First-principles data

HSE06 predicts that interstitial H (charge 0; as H on metal; nearest metals Zn at 1.7 Å, In at 2.6 Å, In at 2.8 Å, In at 3.0 Å and Ga at 3.2 Å) in low-density non-crystalline InGaZnO4 (mass density 4.75 g/cm³) (remark: not checked against measurements; a learned potential made the glass; the structure isn't a minimum in HSE06) has an energy relative to the mean of the two neighbouring charge states, positive if this form is never stable, counting only the hydride at -1 of 2.20 eV. r²SCAN+rVV10 gives the band of the Si-O stretch of OH bonded to Si (mixed with the motion of the slab's own bonds; the higher in wavenumber of 2 such; one mode per cell) at the reacting site after the step O-HfCl3* + H2O2 → O-HfCl2(OOH)* + HCl (earlier: HfCl4 binds at O-H and loses Cl as HCl) on Q³ α-cristobalite SiO2(101) surface (4.9 SiOH nm⁻²) (supercell cross-section 1.6 nm²) (remark: not checked against measurements; the product may have lower forms) an infrared intensity per cell for polarization perpendicular to the surface of 7.5 km/mol. DLPNO-CCSD(T)/CBS//B3LYP-D4 plus ωB97M-V/SMD solvation predicts that the aqueous cleavage of the Si-Ge bond of Si(GeH3)(OH)2-GeH3 (a cluster model of SiGe) by water (no further explicit waters, etchant at 1 mol/L, direct path with no adduct) (remark: this method missed its lab check; the change with temperature is unreliable; ωB97M-V's barriers for Ge and SiGe are far above those from measured etch rates) has a log10 of the Eyring rate constant per bond (s⁻¹) in pure water at 80 °C of -7.7 and a log10 of the Eyring rate constant per bond (s⁻¹) in pure water at 160 °C of -4.7. transition-state theory with Eckart tunneling on PBE0-D3(BJ)//ωB97X-D3(BJ) predicts that the gas-phase abstraction Ir(EtCp)(CO)2 + O → Ir(cyclo[C(CH2CH2)CHCHCHCH])(CO)2 + OH (remark: not checked against measurements) has a log10(k_∞/cm³ molecule⁻¹ s⁻¹) at 100 °C of -9.5, a log10(k_∞/cm³ molecule⁻¹ s⁻¹) at 200 °C of -9.9, a log10(k_∞/cm³ molecule⁻¹ s⁻¹) at 300 °C of -10.3 and a log10(k_∞/cm³ molecule⁻¹ s⁻¹) at 400 °C of -10.5. r²SCAN predicts that an In atom (bonded to 5 O; 2.84 Å from the defect) at an O vacancy holding one H (charge +1; as H on metal; the missing O was bonded to 1 In and 3 Zn; nearest metals Zn at 1.7 Å, Zn at 2.0 Å, Zn at 2.3 Å, In at 2.8 Å and In at 3.1 Å) in amorphous oxide of In and Zn in the atomic ratio 1:2 (remark: not checked against measurements; a learned potential made the glass; includes a lasting rearrangement of the glass; without the cell's charged background, about 0.2 eV higher per unit of positive charge; with the core hole its sign may differ) has a ΔE_B(In 1s, initial state) with respect to the pristine-film In average of 0.18 eV and an initial-state In 1s core-level binding energy shift relative to the same atom in the defect-free structure of -0.08 eV. r²SCAN predicts that the Sc_Si–H_i complex in 4H-SiC (4H polytype, charge -2, on the Si site with 4 C at 1.88 to 1.89 Å, atom: Si with 4 C at 1.83 to 1.93 Å, 1.8 Å from the defect) has a ground-state partial charge on silicon from Bader analysis of 2.75 e and a change in Si Bader charge relative to the perfect crystal of 0.01 e. r²SCAN predicts that an In atom (bonded to 5 O at 2.01 to 2.27 Å) in amorphous In-Ga-Zn oxide (In:Ga:Zn = 3:1:1) (defect-free, quenched sample 7) (remark: such values missed their lab check, which had only other elements; a learned potential made the glass) has a C_Q (e²qQ/h) of ¹¹⁵In of -230 MHz and a η (EFG) of 0.81. r²SCAN gives the Be_Ga–V_Ga complex in zinc-blende GaAs [F-43m, no. 216] (total magnetic moment 2 μB for q = -2 and 1 μB for q = -3) (remark: the pair isn't bound at some charges; such values missed their lab check) a FWHM at 0 K of the luminescence from electron capture by a centre of charge -2 of 0.10 eV and a PL band width W(0 K) for hole capture by the -3 state of 0.08 eV. r²SCAN-D4//ωB97X-D3(BJ) predicts that the gas-phase reaction Al(C2H5)3 + HBr → Al(C2H5)2Br + C2H6 has a ΔH_r(T = 298 K) of -187.2 kJ mol⁻¹. r²SCAN+rVV10 gives the band of the skeletal bend at C bonded to two C, O and Ru (mixed with the skeletal bend at CH bonded to two C and Ru; the highest in wavenumber of 4 such; one mode per cell) at the reacting site after the step Cu(acac)2 → Cu(acac)* + acac* on clean Ru(0001) surface (supercell cross-section 1.0 nm²) (remark: such values missed their lab check in r2SCAN+rVV10; the product may have lower forms) a harmonic frequency ω of 593 cm⁻¹ and a harmonic frequency of the deuterated isotopologue (D replacing H) of 553 cm⁻¹. binary-encounter-Bethe (BEB) theory on G0W0 levels//ωB97X-D3(BJ) gives gaseous GaMe2(NMe3) (name: dimethyl(trimethylamine)gallium) (remark: this method missed its lab check) a maximum of the total ionization cross section σ_ion(E) for electron collisions of 21.8 Å². B3LYP-D4/C-PCM gives TS1 for Al–Sb bond cleavage in AlCl2(H2O)-SbH2 (AlSb cluster model) by aqueous OH⁻ (3 further explicit waters, etchant at 1 mol/L, hydrolysis; at this point: Al-Sb breaks) an Al(central)–Sb(leaving) bond length of 3.469 Å and an absolute value of the imaginary frequency of 104 cm⁻¹. PBEsol ΔSCF on HSE06 geometries gives a Si atom (bonded to 2 O at 1.62 to 1.64 Å and 2 N at 1.70 to 1.78 Å; bonded to the added O; 3.5 Å into the amorphous Si4O5N2 from the interface) at an N dangling bond (backed by two Si) with O in place of the N (charge 0; 3.6 Å into the amorphous Si4O5N2 from the interface) in a stack of Si4O5N2/Si(001) stack (remark: atoms' shifts narrowly missed their lab check; one small model of the interface; the frozen core made Si's shifts 12% too large in test molecules) a Si 2p core-level shift relative to the same atom in the defect-free structure of 0.34 eV, a Si 2p initial-state shift referenced to the same atom without the defect of 0.27 eV and a Si 2p chemical shift due to final-state effects, relative to the same atom in the defect-free system of 0.07 eV. HSE06 gives Nb on Si's site in zinc-blende GeSi [F-43m] a distance of the Nb atom from the lattice site, charge 0 of 0.19 Å. B3LYP-D4/C-PCM with 12 explicit outer waters gives aqueous [Ce(C2H6O7P2)(H2O)7]²⁺ (tricapped trigonal prismatic, singlet, ligand bound by 2 phosphoryl O, protonated at alcohol O and phosphoryl O ×2; ligand, in any protonation state: 1-hydroxyethane-1,1-diphosphonate) a ⟨r(Ce–O_phosphoryl)⟩ of 2.209 Å, a d_avg(Ce–OH₂) of 2.541 Å, a hydrogen-bond number N_HB (donor: solute, acceptor: outer waters) of 13 and a number of HOH···solute hydrogen bonds from the outer waters of 6. transition-state theory on RPBE//r²SCAN+rVV10 predicts that the reaction GeH3SiH3(g) + H* → GeH3* + SiH4(g) (exchange with a surface group; the molecule's Ge atom gives one of its own H atoms to the leaving group, and takes the surface's) at a surface Si atom on H-terminated Si(001)-(2×1) (slab area 2.36 nm² per cell) (remark: not checked against measurements) has a log10 reaction rate (s⁻¹ per free site, from the gas, 1 Torr, 400 °C) of -10.3, a log10 reaction rate (s⁻¹ per free site, from the gas, 1 Torr, 600 °C) of -7.3, a log10 reaction rate (s⁻¹ per free site, from the gas, 1 Torr, 800 °C) of -5.4 and a log10 reaction rate (s⁻¹ per free site, from the gas, 1 Torr, 1000 °C) of -4.0.